Calculated properties

LiV2O4 [P2/m] was studied in MACE-MPA-0 (machine-learned potential), where its total-energy difference E − E_P21/m equals 7.92 meV per atom.
Within MS2, ordered W0.5Mo0.5 [R-3m, No. 166] (remark: doubtful: it includes the strain energy of another functional's geometry) is found to have a total-energy difference E − E_P21/m of 419.5 meV per atom.
Within SevenNet-l3i5 (machine-learned potential), Zr2N2O [P21/m, No. 11] (initial space group P-1) is found to have a total-energy difference E − E_P21/m of 0.00 meV per atom.
Within MEAM (force field), intermetallic CoFe [R-3m, No. 166] is found to have a total-energy difference E − E_P21/m of -18.72 meV per atom.
intermetallic AuAl [R-3m, No. 166] was studied in PET-OMAD-S (machine-learned potential), where its total-energy difference E − E_P21/m equals 108.7 meV per atom.
ordered Mg0.75Zn0.25O [R-3m, No. 166] was studied in rigid-ion Morse (force field), where its total-energy difference E − E_P21/m equals -0.08 meV per atom.
caustic soda [R3m, No. 160] was studied in r2SCAN+D4, where its total-energy difference E − E_P21/m equals 36.93 meV per atom.